Computed values

crystal  space group  functional  computed lowest direct bandgap [eV]
C8H7NO2  P2_1  PBE0+SOC  4.162